First-principles data

r2SCAN meta-GGA predicts that the (010) surface of IrNi5 in Cm (5.1 Å film) has a computed energy band gap of 0.0 eV. GGA-PBEsol predicts that Ce₃YRh₄P₄ in C2, monoclinic has an atomic volume of 18 Å^3/atom. r2SCAN meta-GGA predicts that a (010)-oriented surface of potassium cyanide (KCN) in Cc, monoclinic (10.9 Å film) (remark: doubtful: it includes the strain energy of another functional's geometry) has an E_surf of 0.2 J/m². GGA-PBEsol gives a neutral N interstitial in LaAl2Si2 in P-3m1 (45-atom cell) an electronic density of states near the Fermi level (within about 0.4 eV) of 0.330 states/eV per atom.